2H-WS2 in P6_3/mmc, #194, neutral W-on-S antisite (W_S), 24-atom cell
functional: rev-vdW-DF2
average outward displacement of the defect's nearest neighbors: -0.074 Å
largest displacement magnitude among host-lattice atoms: 0.089 Å